Simulation summary

* Ni6Ge2Si (space group P-62m), (10-10) face, 11.1 Å slab: DFT (PBEsol) surface energy 1.98 J/m²
* Y2IrGe (space group P21/m), (010) face, 8.2 Å slab: r2SCAN meta-GGA surface energy 1.34 J/m²
* BaCu2Sb2 (space group P4/nmm): HISS density of states within about 0.2 eV of the Fermi level 0.277 states/eV per atom
* TaRh (space group P4/nmm), (001) face, 17.9 Å slab: DFT (PBEsol) work function 3.78 eV
* Nb13Rh3 (space group Amm2), Pt substituting for Rh (next to 11 Nb and 3 Rh), 1 in 6: PET-OMAD-S (machine-learned potential) substitution energy -0.45 eV
* Pd2Au2AgCu2 (space group C2/m): DFT (PBEsol) (remark: without LO-TO splitting) highest zone-center phonon frequency 196 cm⁻¹
* AuCr4GaS8 (space group F-43m): r²SCAN+rVV10 (remark: not the ground state) largest spin moment on one atom 2.878 μB
* Mn2Rh3Sb (space group P-3m1), (10-10) surface, 7.5 Å film: DFT (PBEsol) surface energy 1.80 J/m²
* BaSnBi2 (space group Cmcm), (001) face, 9.0 Å slab: DFT (PBEsol) calculated band gap 0.00 eV
* In2Sb2Se3Te3 (space group P1), sheet, 1 layer: HISS density of states within about 0.2 eV of the Fermi level 0.253 states/eV per atom
* cubic NaO3Cl, (110) face, 9.3 Å slab: HISS electron affinity 0.88 eV
* Li4Sr3Ge2N6 (space group C2/m), neutral vacancy on the nitrogen sublattice (4-fold site), cell size N_atoms = 45: DFT-LDA (remark: doubtful: the result may have an error that comes from the set-up or the analysis) largest spin moment on one atom 0.113 μB
* Na2LiRhH6 (space group Fm-3m), (110) face, 7.6 Å slab: HSEsol ionization potential 6.17 eV
* wurtz-kesterite Li2ZnSnSe4, lead at the lithium position (site 1 of 2), 1/8 substitution: r²SCAN+rVV10 net spin moment of the cell 1 μB, largest spin moment on one atom 0.166 μB
* V3Mo5 (space group P4/mmm), titanium at the vanadium position (site 2 of 2), Ti doping level: 8.33%: DFT-LDA density of states within about 0.4 eV of the Fermi level 0.675 states/eV per atom
* Ba2MgAg2 (space group P4/mbm), neutral vacancy on the silver sublattice, cell size N_atoms = 30: r2SCAN meta-GGA largest shift of a host atom 0.224 Å